* monoclinic zirconia, La-Nb pair (La(Zr)–Nb(Zr)), charge -1, spin 1/2, about C1 symmetry, nucleus: Zr with 7 O at 2.06 to 2.27 Å, 3.4 Å from the atom with the most spin: DD-PBE0 on HSE06 geometries (remark: hardly checked against measurements for such a metal; the isotropic part lacks core polarization) ⁹¹Zr dipolar hyperfine term T (A∥ = a_iso + 2T) -0.52 MHz
* a-InGaZnO (In:Ga:Zn = 2:3:1), O atom (bonded to 2 Ga and 1 Zn; to 3 Ga and 1 Zn without the defect; 2.84 Å from the defect) at interstitial H (charge -1; as a hydroxyl; nearest metals Ga at 2.3 Å, Zn at 2.5 Å, Zn at 2.8 Å, Ga at 2.9 Å and In at 2.9 Å): HSE06 on r²SCAN geometries (remark: such values missed their lab check; a learned potential made the glass; it may ionize in a larger cell; metals trap two of the electrons, and in HSE06 such forms are almost never as stable as charge +1) ¹⁷O quadrupolar coupling constant C_Q 3.90 MHz